First-principles data

compound & case & functional & remark & relative energy (AcBbA BcCaB stacking taken as zero) [meV per unit cell] & interlayer gap Δz between the interfacial atomic planes [Å] \\
\hline
bilayer of α-In2Se3-type Ga2Se3 (fourfold side down) on α-In2Se3-type Ga2Se3 (fourfold side up) midway between AcBbA BcCaB and AcBbA CaAbC stacking & stacking sequence read from the bottom up, capital letters denote anions & r2SCAN+rVV10 & not checked against measurements & 15.13 & 3.425 \\
bilayer of α-In2Se3 (fourfold side down) on α-In2Se3 (fourfold side up) in AcBbA AbBcA stacking & biaxial strain of +2%, stacking sequence read from the bottom up, capital letters denote anions & DFT-LDA & not checked against measurements; a layer's own planes slip at some shifts, so it may keep its form only by symmetry & 97.54 & 3.755 \\
bilayer of α-In2Se3-type In2S3 (fourfold side down) on α-In2Se3-type In2S3 (fourfold side up) in AcBbA AbBcA stacking & stacking sequence read from the bottom up, capital letters denote anions & optB86b-vdW & not checked against measurements; a layer's own planes slip at some shifts, so it may keep its form only by symmetry; sensitive to the choice of valence shells & 92.43 & 3.685 \\
bilayer of α-In2Se3-type Ga2S3 (fourfold side down) on α-In2Se3-type Ga2S3 (fourfold side up) in AcBbA AbBcA stacking & stacking sequence read from the bottom up, capital letters denote anions & optB86b-vdW & not checked against measurements; sensitive to the choice of valence shells & 69.00 & 3.755 \\